Simulation summary

crystal  case  theory  remark  H binding energy for a Fermi level at the top of the Si valence band, measured from interstitial H lying 7.9 Å into the Si (positive means bound) [eV]  binding energy EB (reference: H interstitial 7.9 Å into the Si, EF = (EC + EV)/2 in Si, positive means bound) [eV]  energy released on capture of an interstitial H atom from 7.9 Å inside the Si (EC − EF = 0 in Si) [eV]
B on Si's site with added H near the interface of HfO2 on Si(001)  8.6 Å into the Si from interface 1, the upper (001) face of Si against HfO2  DFT-HSE06  one site in one model; not checked against measurements  0.91  0.91  0.26